| compound | symmetry | functional | shear modulus [GPa] | Young's modulus of elasticity [GPa] |
|---|---|---|---|---|
| Mg14AlBi | #187 | r2SCAN meta-GGA | 18 | 48.2 |